First-principles data

Compound & Symmetry & observed & Method & Result \\
\hline
tetragonal Sc2W15Au3 & P4/mmm, no. 123 & - & PBE & V/N 17 Å³/atom \\
Ni2ZnGa & P4/mmm & - & r2SCAN & V/N 12 Å³/atom \\
cubic YAlF6 & Fm-3m, no. 225 & - & PBE & density 2.96 g/cm³; E_hull (compound itself excluded from the hull) -17 meV per atom; cohesive energy Ec 5.66 eV atom⁻¹ \\
trigonal CsGaMo2O8 & P-3, no. 147 & - & r2SCAN & shear elastic modulus 17.8 GPa; modulus of elasticity 39 GPa \\
Na3BO3 & Imm2 & - & HSE06 & calculated Eg 4.7 eV \\
monoclinic BaGe2S4 & C2, no. 5 & - & r2SCAN & V/N 26 Å³/atom \\
trigonal Li2NdTe2 & P-3m1, no. 164 & - & PBEsol & formation energy -1.2 eV atom⁻¹ \\
orthorhombic chromium trioxide (CrO3) & Ama2, no. 40 & density = 2.8 g/cm³ & r2SCAN+U+rVV10 & density 3.02 g/cm³ \\